First-principles data

formula	symmetry	method	remark	result	experiment
Nb2Rh5Ga	No. 55	r2SCAN meta-GGA	-	unscreened free-carrier plasma energy ħω_p 1.79 eV; minimum Drude plasma frequency over polarization directions 1.55 eV; energy of the lowest-lying plasmon 23.30 eV; percentage of solar radiation absorbed by an opaque slab 40 %; visible transmittance T_vis at a film thickness of 10 nm 10 %; spectral extent of optical hyperbolicity 0.00 eV	-
AgSn	No. 194	r2SCAN meta-GGA	-	Ag 4d projected DOS at the Fermi level (states/eV per Ag atom) 0.060; Sn 5s projected DOS at the Fermi level (states/eV per Sn atom) 0.080; Sn 5p projected DOS at the Fermi level (states/eV per Sn atom) 0.50	-
Ca2Ni2Ag	Immm	r2SCAN meta-GGA	-	(ρλ)_max (worst transport axis) 21.9 ×10⁻¹⁶ Ω m²	-
C5H6OS	No. 14	r²SCAN+rVV10	-	electron effective mass along a direction 23° from [001] 3.1 m0; me* at 3° from [101] 6.1 m0; effective electron mass in the b direction 7.5 m0	-
CaMgZn	No. 63	r2SCAN meta-GGA	-	calculated bandgap energy 0.00 eV	-
AgBiVO5	C2/c	r2SCAN meta-GGA	-	cell volume per atom 15.0 Å³/atom	-
Cs2HoTmO4	P-3m1	r2SCAN meta-GGA	4f levels left out	energy above the convex hull 1 meV/atom; ρ 7.67 g/cm3	-
MgSe	No. 160	r²SCAN+rVV10 shifted to the HSE06 gap	-	n(E ⊥ c) at 589 nm 2.16; nc(589 nm) 2.18	MgSe (phase not stated): refractive index 2.48 (at 589 nm), refractive index 2.44 (at 589 nm)
Pd9In2Te	No. 123	r2SCAN meta-GGA	-	formation energy per atom -0.40 eV atom⁻¹	-
Eu3UO7	No. 2	r2SCAN meta-GGA	-	U-projected spin moment magnitude from a calculation with spin-orbit coupling 0.10 μ_B; total spin moment (SOC included) 18.89 μB per formula unit	-
K3CeU2S6	No. 12	r²SCAN+rVV10	-	depth of the other spin channel's band edge below the valence band maximum 2.72 eV; spin splitting between the conduction band edges 0.40 eV	-
C10H4ClMnO4S	No. 2	r²SCAN+rVV10	-	oxygen 2p occupation number per atom 4.4; mean energy of the filled oxygen 2p states measured from the valence band edge -6.81 eV; sulfur 3p occupation number per atom 4.2; mean energy of the filled sulfur 3p states measured from the valence band edge -2.94 eV; chlorine 3p occupation number per atom 5.1; mean energy of the filled chlorine 3p states measured from the valence band edge -3.46 eV	-
monoclinic V6C5	No. 12	r2SCAN meta-GGA	-	minimum vanadium–carbon bond distance d_min 1.92 Å	-
Tl2S5	No. 19	r²SCAN+rVV10	-	stiffness matrix element C11 32.7 GPa; stiffness matrix element C12 10.1 GPa; stiffness matrix element C13 13.3 GPa; stiffness matrix element C22 33.3 GPa; stiffness matrix element C23 15.6 GPa; stiffness matrix element C33 34.3 GPa	-
K2BaThTe4	No. 10	HSE06 hybrid DFT	-	calculated minimum vertical gap between the valence and conduction bands 1.95 eV; calculated electronic band gap Eg with SOC included 1.75 eV; calculated SOC-corrected minimum direct gap 1.75 eV	-
Ba2GdGaS5	No. 2	r²SCAN+rVV10	-	hole effective mass mh* at 5° from the (001) normal 0.45 m0; mh* (19° from b*) 2.8 m0; effective hole mass along a direction 8° from the a axis 3.1 m0	-
La4TaN5	No. 79	r2SCAN meta-GGA	-	(ρλ)_max (worst transport axis) 26.1 ×10⁻¹⁶ Ω m²	-
Cu2PtSn	No. 59	r2SCAN meta-GGA	-	nearest-neighbour spacing d(Cu–Cu) 2.62 Å; minimum copper–platinum bond distance d_min 2.70 Å; minimum platinum–tin bond distance d_min 2.73 Å	-
UBrClF	No. 160	r²SCAN+rVV10	-	net magnetization 0.00 μ_B/atom	-
Ba2N2Te	C2/m	r²SCAN+rVV10	-	mean atoms-in-molecules (AIM) basin volume for Ba 27.5 Å3; mean atoms-in-molecules (AIM) basin volume for N 16.6 Å3; mean atoms-in-molecules (AIM) basin volume for Te 49.7 Å3	-
ZrPt	No. 62	r2SCAN meta-GGA	-	ε′(633 nm) 3.9; imaginary dielectric function ε2(633 nm) 22	-
C28H22Cd3O20P4	No. 2	r²SCAN+rVV10	-	cadmium 4d occupation number per atom 9.9; mean energy of the filled cadmium 4d states measured from the valence band edge -6.32 eV; hydrogen 1s occupation number per atom 0.6; mean energy of the filled hydrogen 1s states measured from the valence band edge -5.49 eV; carbon 2p occupation number per atom 2.8; mean energy of the filled carbon 2p states measured from the valence band edge -4.09 eV	-
ScZrTi2As2	No. 107	r2SCAN meta-GGA	-	elastic shear modulus 79.3 GPa; Young's modulus (Y) 197 GPa; Poisson's ratio (μ) 0.24; ρ 5.94 g/cm3; modulus of hydrostatic compression 127 GPa; universal anisotropy factor AU 0.58	-
CoMnB2O5	No. 2	r²SCAN+U	-	effective hole mass along a direction 2° from the a axis 2.4 m0; effective mass of holes at 14° to the c-axis 37 m0	-